* scandium nitride Sc2N (No. 141): r2SCAN-L DOS near EF (about ±0.2 eV) 0.978 states/eV per atom
* Mn3Si2Al (No. 65), with the lattice vectors of Mn3Ga2Al: DFT-HSE06 DOS near EF (about ±0.2 eV) 0.472 states/eV per atom, spin polarisation near the Fermi level -40.74 %, maximum spin magnetic moment on a single atom 4.239 μB
* palladium fluoride PdF3 (No. 167), [1-100]–[11-20] shear strain: +5.4%: TASK DOS near EF (about ±0.2 eV) 0.561 states/eV per atom
* orthorhombic VIr: DFT-r2SCAN DOS near EF (about ±0.2 eV) 0.510 states/eV per atom, ⟨vF⟩ 3.022 10⁵ m/s, arithmetic mean of the Voigt and Reuss shear moduli 129.7 GPa, Young's modulus E in the Hill approximation 339.3 GPa, Poisson's ratio (Voigt–Reuss–Hill average) 0.309, longitudinal wave velocity of the polycrystalline aggregate 5.623 km/s
* CGe2Si5 (No. 160): DFT (LDA) DOS near EF (about ±0.2 eV) 0.090 states/eV per atom
* Ti6GeSi2 (No. 189): DFT-HSE06 DOS near EF (about ±0.2 eV) 0.436 states/eV per atom
* Au2Pd2In (C2/m): DFT-HSE06 DOS near EF (about ±0.2 eV) 0.291 states/eV per atom
* Ra2YMoO6 (Fm-3m), -1.5% biaxial strain in the (001) plane: DFT-PBEsol DOS near EF (about ±0.2 eV) 0.336 states/eV per atom, E(ε) − E(0) 7.100 meV per atom, avg. in-plane stress (+ = tension) -5.280 GPa
* Ti2CAs (R-3m): TPSS DOS near EF (about ±0.2 eV) 0.750 states/eV per atom, ⟨vF⟩ 2.972 10⁵ m/s, relative total energy (P63/mmc phase taken as zero) 92.52 meV per atom
* TiRh5 intermetallic (No. 65): optB88-vdW DOS near EF (about ±0.2 eV) 1.115 states/eV per atom
* AsAlNP (No. 17): DFT-r2SCAN DOS near EF (about ±0.2 eV) 0.087 states/eV per atom
* MAX-phase Ti2GaN: WC DOS near EF (about ±0.2 eV) 0.412 states/eV per atom
* nickel boride NiB4 (No. 166), biaxially strained by +1% in the (0001) plane: DFT-r2SCAN DOS near EF (about ±0.2 eV) 0.164 states/eV per atom, E(ε) − E(0) 1.931 meV per atom, avg. in-plane stress (+ = tension) 4.197 GPa
* AgZn2Ga intermetallic (No. 160): HISS DOS near EF (about ±0.2 eV) 0.249 states/eV per atom, ⟨vF⟩ 10.83 10⁵ m/s
* alpha-Ta2C (P-3m1): optB88-vdW DOS near EF (about ±0.2 eV) 0.247 states/eV per atom
* Pt2CoAl3 intermetallic (No. 123), +1.5% [110] uniaxial strain: HISS DOS near EF (about ±0.2 eV) 0.206 states/eV per atom